First-principles data

Compound  Symmetry  Functional  Remark  Formation energy referenced to the I4/mcm phases of SrTiO3 and BaTiO3 [meV/atom]
cubic BaSrTi2O6  No. 225  r²SCAN  doubtful: the cell and its end members may not have kept one structure  7.259